Computed values

At the MACE-MPA-0 (machine-learned potential) level, TaTiZnSi (space group Fmmm) shows an energy of formation of -0.29 eV per atom.
At the DFT-PBEsol level, InAlSb2 (space group P3m1) shows a lattice constant a of 4.470 Å and a lattice constant c of 7.361 Å.
According to DFT-PBEsol, Mn2Co(001) surface (space group Fmmm, no. 69) (d_slab = 6.0 Å) has a work function of 5.09 eV.
According to DFT (LDA), ordered CrAs0.5Sb0.5(100) surface (space group Pmn21, no. 31) (d_slab = 7.3 Å) has a net moment of 1.42 μB per atom.